Calculated properties

Si adatom on Ir(110)
functional: r2SCAN+rVV10
remark: not checked against measurements; the program warned about an electronic state; the slab's magnetism may be an artefact
adatom adsorption energy E_ads (gas-phase atom as zero, negative if bound): -6.963 eV

lone Al adatom on 3% biaxially compressed Ag(111)
functional: RPBE
remark: the same calculation in r2SCAN+rVV10 missed its lab check on metal adatoms
adatom adsorption energy E_ads (gas-phase atom as zero, negative if bound): -1.991 eV

Ga adatom on Cu(100)
functional: RPBE
remark: the same calculation in r2SCAN+rVV10 missed its lab check on metal adatoms
adatom adsorption energy E_ads (gas-phase atom as zero, negative if bound): -2.573 eV

B/1T-HfS2 monolayer (single adatom)
functional: r2SCAN+rVV10
remark: not checked against measurements; may depend on the cell and k-mesh
adatom adsorption energy E_ads (gas-phase atom as zero, negative if bound): -3.047 eV

a single Ta adatom on Pt(111) under 1.5% of biaxial tension
functional: RPBE
remark: the same calculation in r2SCAN+rVV10 missed its lab check on metal adatoms; the program warned about an electronic state
adatom adsorption energy E_ads (gas-phase atom as zero, negative if bound): -7.714 eV

lone Ta ad-atom directly on RuAl(110), with no layer in between
functional: RPBE
remark: the same calculation in r2SCAN+rVV10 missed its lab check on metal adatoms
adatom adsorption energy E_ads (gas-phase atom as zero, negative if bound): -6.719 eV

lone Co ad-atom directly on ZrN(100), with no layer in between
functional: RPBE
remark: the same calculation in r2SCAN+rVV10 missed its lab check on metal adatoms; the program warned about an electronic state
adatom adsorption energy E_ads (gas-phase atom as zero, negative if bound): -2.467 eV

lone Al adatom on 1.5% biaxially compressed Au(111)
functional: RPBE
remark: the same calculation in r2SCAN+rVV10 missed its lab check on metal adatoms
adatom adsorption energy E_ads (gas-phase atom as zero, negative if bound): -2.882 eV